Computed values

Within rVV10, Se2VZn (space group P-4m2, #115) is found to have a bulk modulus B0 of 22 GPa. AsCsZn (space group P4/nmm, #129) was studied in r2SCAN, where its formation energy equals -0.52 eV per atom. MoN3Y (space group Pmc2_1, #26) was studied in r2SCAN-L, where its directionally averaged hole effective mass (harmonic mean) equals 1.159 m_0. Within r2SCAN, V6PtSi (space group Pm-3) is found to have a longitudinal wave velocity of the polycrystalline aggregate of 6.700 km s⁻¹, an isotropic aggregate VS of 3.664 km s⁻¹ and an elastic-constant Debye temperature TD of 513.4 K. Within SevenNet-l3i5 (machine-learned potential), Sr3YO (space group Pm-3m) is found to have a formation energy of -0.85 eV per atom. Ba3O9Sc2Zr (space group P-3m1, #164) (+1.5% (11-20) biaxial strain) was studied in HSEsol+SOC, where its volume per atom equals 14.5 Å^3/atom. Within r2SCAN, K2Na2ZrSe4 (space group C2/m) is found to have a formation energy of -1.38 eV per atom. Within WC, Ag5Sn (space group R32) is found to have a mean density of states in a window of roughly ±0.2 eV centred on EF of 0.276 states/eV per atom.